HSE06 predicts that Ni on Hf's site in monoclinic HfO2 (P21/c) (charge -2, spin 1, about C1 symmetry, nucleus: Hf with 7 O at 1.97 to 2.28 Å, 3.78 Å from the atom with the most spin) (remark: hardly checked against measurements for such a metal; the isotropic part lacks core polarization) has a ¹⁷⁷Hf principal hyperfine coupling constant (smallest in magnitude) of 5.71 MHz, a principal component of A(¹⁷⁷Hf) with the second-largest magnitude of 5.98 MHz and a ¹⁷⁷Hf HFC principal value Aii (greatest in magnitude) of 6.85 MHz.

r2SCAN+rVV10 gives the reaction AsH3(g) → AsH2* + H* (dissociative adsorption) at the two atoms of one dimer (bare Si and bare Si) on clean Si(001)-2×1, with one Sb atom just under the site (2.36 nm² cell) (remark: not checked against measurements; its electronic state is in doubt) an adsorption energy of the reactant before it reacts (negative values mean binding) of -1.01 eV.

PBEsol predicts that Σ5 (210)[001] symmetric tilt grain boundary of Cu3Au-type Al3Sc with substitutional Mn on Al sites (with 0.89 solute atoms per square nanometre) has a m_Mn, magnetic moment of the Mn solute of 2.52 Bohr magnetons.

HSE06//r2SCAN+rVV10 gives initially bare AlN(10-10), after replacing 4.3 N per nm² by 3 Cl each (0.93 nm² cell) (remark: a rebuilt layer, which a real surface needn't reach) an energy of the highest occupied electronic state in the slab's upper half, with the vacuum level at zero of -7.95 eV and a conduction band minimum of the slab's upper half relative to vacuum of -3.10 eV.

optB88-vdW//rev-vdW-DF2 predicts that the reaction cyclo[C(CC)CCC(CH3)(O)CHCH]* → CH3C(O)CHCHC(CC)CC* on Ru(10-11) (remark: the same calculation in rev-vdW-DF2 missed its lab check) has an activation energy from the adsorbed reactant of 0.84 eV.

PBEsol at r2SCAN's lattice gives the Al-vacancy pair (Al_Ga–Vac_O) in monoclinic InGaZnO4 (P2/m) (row-type Ga/Zn arrangement, net charge: +2, defect symmetry: C1) (remark: the structure may be metastable in r2SCAN) an average Al–O bond length over 3 bonds to the defect Al of 1.765 Å.

r2SCAN+rVV10 gives the reaction Si2H6(g) + H* → SiH3* + SiH4(g) (exchange with a surface group; the molecule's Si atom gives one of its own H atoms to the leaving group, and takes the surface's) at a surface Si atom on Si(001) surface with a 2×1 surface unit cell and H termination (lateral cell area of 2.36 nm²) (remark: not checked against measurements) an activation energy from the adsorbed state of 1.87 eV, an ETS relative to separated reactants of 1.53 eV, an activation energy of the reverse reaction starting from the adsorbed products of 1.96 eV and an effective energy barrier including the desorption step (largest climb from any state to any later state) of 1.87 eV.

r2SCAN+rVV10 predicts that AlN:Sc (27.1 cat%), layered hexagonal structure with the layers fixed flat (fully relaxed, single Al35Sc13N48 SQS) (remark: not checked against measurements) has an E − Ewz of 100.6 meV per formula unit.